PBEsol at r²SCAN's lattice predicts that Si on Al's site next to interstitial O in alpha-Al2O3 in R-3c (charge -3, C1 symmetry) (remark: may depend on the cell's size and k-points) has a mean distance from Si to 3 O neighbours (for the defect's Si) of 1.771 Å and a bond length O-Al (the shortest at the defect) of 1.773 Å.
r2SCAN meta-GGA predicts that Si on Zr's site next to Ta on Zr's site in monoclinic ZrO2 in P21/c (charge -1, C1 symmetry) has a mean distance from Si to 3 O neighbours (for the defect's Si) of 1.760 Å and a net spin moment of 0 μB.